* amorphous InGaZnO4 of low density (5.24 g/cm³), O atom (bonded to 1 Ga and 2 Zn; 3.95 Å from the defect) at an O vacancy (charge 0; the missing O was bonded to 2 In and 2 Zn; nearest metals In at 1.8 Å, In at 2.2 Å, Zn at 2.5 Å and Zn at 2.6 Å): HSE06 on r2SCAN geometries (remark: such values missed their lab check; a learned potential made the glass) quadrupole coupling C_Q of ¹⁷O 4.64 MHz